Computed values

Compound & Space group & Theory & Energy above hull [meV/atom] & States at Fermi level [per eV per atom] & Unenhanced Sommerfeld coefficient [mJ/(mol K²)] \\
\hline
GeLa$_4$Rh & P2$_1$/m, No. 11 & r²SCAN & 78 & 0.87 & 12.24 \\